Simulation summary

With DFT-PBE, we obtain for Cu2Zn3Ca (Cmmm, orthorhombic) (remark: doubtful: it includes the strain energy of another functional's geometry) an energy of mixing ΔE_mix (reference states: CaCu5 and CaZn5, both in space group P6/mmm) of -30.55 meV atom⁻¹.